DFT results

Q: What does r2SCAN ΔSCF give for an Al atom (bonded to 6 O at 1.87 to 2.19 Å; 3.9 Å into the amorphous Al2O3 from the electrode's outer plane) in a stack of TiN(001)/a-Al2O3/TiN(001) MIM structure (remark: atoms' shifts narrowly missed their lab check; one small model of the interface; the stack has a lower, rebuilt form; the shift's zero is unsure by a few tenths of an eV; the frozen core made Al's shifts 12% off in test molecules)?
A: The core-level Al 2p binding-energy shift (relative to the mean line 3 to 5.5 Å from the metal in the amorphous Al2O3) is 0.05 eV.

Q: What does LAK + Boltzmann transport with a constant relaxation time give for monoclinic Pt5P2 (C2/c) (r2SCAN-relaxed structure, b < c < a) (remark: the same calculation in r2SCAN missed its lab check on Hall coefficients for a constant mean free path; a component's sign depends on the scattering that is assumed)?
A: The ordinary weak-field Hall coefficient at 295 K (negative if electron-like) (averaged over directions) is 1.63 ×10⁻¹⁰ m³/C.

Q: What does HSE06-D3(BJ)//r2SCAN+rVV10 give for the reaction AlCH3(g) + H* → AlH(CH3)* (insertion in a surface bond) at a surface Si atom at a step's edge on H-covered 4H-SiC(000-1) with bilayer steps (2.62 nm² cell) (remark: not checked against measurements)?
A: The activation barrier (from the adsorbed state) is 1.27 eV, the transition-state energy (relative to the separated reactants) is 0.61 eV and the reverse barrier is 1.98 eV.

Q: What does HSE06 give for a Si atom (bonded to 4 Si at 2.32 to 2.38 Å; 1.8 Å into the Si from the Si/SiO2 interface at the channel's lower face) in a stack of Hf0.5Zr0.5O2/SiO2/(001) Si heterostructure (remark: one small model of the interface)?
A: The intrinsic-atomic-orbital (IAO) charge of Si (ground state) is -0.16 e.

Q: What does rev-vdW-DF2//r2SCAN+rVV10 give for initially bare Ir(111), after adsorbing 3.9 Cl per nm² (0.76 nm² cell) (remark: r2SCAN+rVV10 missed its lab check on level shifts)?
A: The work function is 5.10 eV and the change in work function from the unmodified surface is -0.66 eV.

Task: estimate the PBEsol on HSE06 geometries result for interstitial zirconium in diamond cubic elemental silicon (Fd-3m) (charge 0, spin 1, about C3v symmetry, nucleus: Si with 4 Si at 2.33 to 2.49 Å and 1 Zr at 2.82 Å, 2.82 Å from the atom with the most spin, mean of 3 alike) (remark: the ground state is unsure; not fully relaxed).
Answer: net spin on the atom (in its Voronoi cell) 0.059 electrons

Q: What does CCSD(T)//ωB97X-D3(BJ) give for the gas-phase dissociative electron attachment e⁻ + GaMe3(C2H4) → GaMe2(C2H4) + CH3⁻ (remark: not checked against measurements)?
A: The thermochemical threshold energy at 0 K is 2.73 eV.

Q: What does LAK give for V_O in a TiN(111)/m-HfO2(001)/TiN(111) stack (3-fold Hf-coordinated site in m-HfO2, 4.5 Å from the electrode's outermost plane at interface 1, 6.3×10¹³ cm⁻²) (remark: one site in one model; only its sign was checked against measurements)?
A: The shift of the electron barrier (positive if the effective work function rises) is -0.03 eV.